When a single Ta adatom on Cu(110) under 3% of biaxial tension is calculated with transition-state theory on r2SCAN+rVV10 (remark: not checked against measurements; the adatom is metastable, as it's lower once it enters or rearranges the surface; the prefactor is assumed, and may be tenfold off), the exchange rate per path with a surface atom at 25 °C is 8.3e+09 s⁻¹, the exchange rate per path with a surface atom at 100 °C is 2.5e+10 s⁻¹ and the exchange rate per path with a surface atom at 250 °C is 8.8e+10 s⁻¹.
When a single aluminum adatom on aluminum (111) with molybdenum on a quarter of the top-layer lattice sites is calculated with transition-state theory on RPBE with PBEsol's prefactor (remark: not checked against measurements; the added element's arrangement is assumed; the prefactor is assumed, and may be tenfold off; only a scale, as the barrier is under 3 kT), the exchange rate per path with a surface atom at 250 °C is 3.4e+11 s⁻¹ and the exchange rate per path with a surface atom at 400 °C is 5.7e+11 s⁻¹.